- tetragonal AgSiBO₄ (I4̄), at a temperature of 600 K: DFT-r2SCAN 50% thermal conductivity accumulation frequency at 100 nm grain size 171 cm^-1, 90% thermal conductivity accumulation frequency at 100 nm grain size 467 cm^-1
- triclinic GaS₂ (P1̄), at a temperature of 600 K: r²SCAN+rVV10 50% thermal conductivity accumulation frequency at 100 nm grain size 60 cm^-1, 90% thermal conductivity accumulation frequency at 100 nm grain size 142 cm^-1
- monoclinic FeTaTe₃ (P2₁/m), at a temperature of 600 K: r²SCAN+rVV10 50% thermal conductivity accumulation frequency at 100 nm grain size 42 cm^-1, 90% thermal conductivity accumulation frequency at 100 nm grain size 80 cm^-1
- half-Heusler TiNiGe, at a temperature of 300 K: DFT-r2SCAN 50% thermal conductivity accumulation frequency at 100 nm grain size 133 cm^-1, 90% thermal conductivity accumulation frequency at 100 nm grain size 228 cm^-1
- tetragonal MgZn₂WN₄ (I4̄2m), at a temperature of 300 K: DFT-r2SCAN 50% thermal conductivity accumulation frequency at 100 nm grain size 88 cm^-1, 90% thermal conductivity accumulation frequency at 100 nm grain size 147 cm^-1
- tetragonal Na₂YbGeO₄ (I4̄2m), at a temperature of 600 K: DFT-r2SCAN 50% thermal conductivity accumulation frequency at 100 nm grain size 61 cm^-1, 90% thermal conductivity accumulation frequency at 100 nm grain size 179 cm^-1
- orthorhombic GaRhS₃ (Pnma), at a temperature of 300 K: DFT-r2SCAN 50% thermal conductivity accumulation frequency at 100 nm grain size 84 cm^-1, 90% thermal conductivity accumulation frequency at 100 nm grain size 151 cm^-1
- magnesite (magnesium carbonate) (R3̄c), at a temperature of 300 K: DFT-r2SCAN 50% thermal conductivity accumulation frequency at 100 nm grain size 176 cm^-1, 90% thermal conductivity accumulation frequency at 100 nm grain size 284 cm^-1
- tetragonal vanadium antimonate (VSbO₄) (I4₁md), at a temperature of 300 K: DFT-r2SCAN 50% thermal conductivity accumulation frequency at 100 nm grain size 127 cm^-1, 90% thermal conductivity accumulation frequency at 100 nm grain size 289 cm^-1
- cubic PtBe₅ (F4̄3m), at a temperature of 300 K: DFT-r2SCAN 50% thermal conductivity accumulation frequency at 100 nm grain size 122 cm^-1, 90% thermal conductivity accumulation frequency at 100 nm grain size 510 cm^-1
- tetragonal CaZnGe₂N₄ (I4̄), at a temperature of 600 K: DFT-r2SCAN 50% thermal conductivity accumulation frequency at 100 nm grain size 83 cm^-1, 90% thermal conductivity accumulation frequency at 100 nm grain size 225 cm^-1
- hexagonal Hf₅Ge₃ (P6₃/mcm), at a temperature of 600 K: DFT-r2SCAN 50% thermal conductivity accumulation frequency at 100 nm grain size 64 cm^-1, 90% thermal conductivity accumulation frequency at 100 nm grain size 156 cm^-1
- trigonal Mg₂NiO₃ (P3̄m1), at a temperature of 600 K: r²SCAN+U 50% thermal conductivity accumulation frequency at 100 nm grain size 201 cm^-1, 90% thermal conductivity accumulation frequency at 100 nm grain size 410 cm^-1
- orthorhombic InAlS₃ (Cmc2₁), at a temperature of 600 K: r²SCAN+rVV10 50% thermal conductivity accumulation frequency at 100 nm grain size 50 cm^-1, 90% thermal conductivity accumulation frequency at 100 nm grain size 168 cm^-1
- tetragonal Na₂Mg₂AsP (P4mm), at a temperature of 300 K: DFT-r2SCAN 50% thermal conductivity accumulation frequency at 100 nm grain size 75 cm^-1, 90% thermal conductivity accumulation frequency at 100 nm grain size 282 cm^-1
- PdGaCrO6 (P42nm), at 600 K: DFT-r2SCAN 50% thermal conductivity accumulation frequency at 100 nm grain size 112 cm^-1, 90% thermal conductivity accumulation frequency at 100 nm grain size 253 cm^-1
- monoclinic Ag₂Mg₂TeO₆ (C2/m), at a temperature of 600 K: DFT-r2SCAN 50% thermal conductivity accumulation frequency at 100 nm grain size 98 cm^-1, 90% thermal conductivity accumulation frequency at 100 nm grain size 264 cm^-1
- hexagonal Mg₉Si₅ (P6₃/m), at a temperature of 300 K: DFT-r2SCAN 50% thermal conductivity accumulation frequency at 100 nm grain size 73 cm^-1, 90% thermal conductivity accumulation frequency at 100 nm grain size 226 cm^-1
- orthorhombic Ba₂GeS₃F₂ (Pnma), at a temperature of 300 K: DFT-r2SCAN 50% thermal conductivity accumulation frequency at 100 nm grain size 50 cm^-1, 90% thermal conductivity accumulation frequency at 100 nm grain size 190 cm^-1
- tetragonal YAgTe₂O₈ (I4̄), at a temperature of 300 K: DFT-r2SCAN 50% thermal conductivity accumulation frequency at 100 nm grain size 59 cm^-1, 90% thermal conductivity accumulation frequency at 100 nm grain size 240 cm^-1
- double perovskite lanthanum magnesium titanate, at a temperature of 300 K: DFT-r2SCAN 50% thermal conductivity accumulation frequency at 100 nm grain size 66 cm^-1, 90% thermal conductivity accumulation frequency at 100 nm grain size 346 cm^-1
- tetragonal Ca₂SiB₂O₇ (P4̄2₁m), at a temperature of 600 K: DFT-r2SCAN 50% thermal conductivity accumulation frequency at 100 nm grain size 118 cm^-1, 90% thermal conductivity accumulation frequency at 100 nm grain size 373 cm^-1
- rhombohedral Sr₆BiFe(BO₃)₆ (R3̄), at a temperature of 300 K: r²SCAN+U 50% thermal conductivity accumulation frequency at 100 nm grain size 51 cm^-1, 90% thermal conductivity accumulation frequency at 100 nm grain size 205 cm^-1
- monoclinic praseodymium niobate, at a temperature of 300 K: DFT-r2SCAN 50% thermal conductivity accumulation frequency at 100 nm grain size 83 cm^-1, 90% thermal conductivity accumulation frequency at 100 nm grain size 336 cm^-1